gas-phase reaction Zn(acac)2(NHMe2) → Zn(acac)2 + HNMe2, acac: acetylacetonato | ωB97M(2)//PBE0-D3(BJ) (remark: not checked against measurements) | enthalpy of bond dissociation at 298 K 54.0 kJ/mol
the gas-phase reaction AlBr3(C2H4) → AlBr3 + C2H4 | ωB97M-V//PBE0-D3(BJ) (remark: this method missed its lab check) | enthalpy of bond dissociation at 298 K 51.7 kJ/mol | reaction free energy at 298 K and 1 bar 12 kJ/mol | reaction free energy at 500 K and 1 bar -17 kJ/mol | reaction free energy at 700 K and 1 bar -45 kJ/mol
gas-phase reaction Ti(NMe2)4(C2H4) → Ti(NMe2)4 + C2H4 | ωB97M(2)//PBE0-D3(BJ) (remark: not checked against measurements; a ligand is only loosely held) | enthalpy of bond dissociation at 298 K 10.6 kJ/mol
gas-phase reaction SiH3(Me-amd) → SiH3 + Me-amd, Me-amd: N,N'-dimethylacetamidinato | ωB97M(2)//PBE0-D3(BJ) (remark: not checked against measurements) | enthalpy of bond dissociation at 298 K 390.6 kJ/mol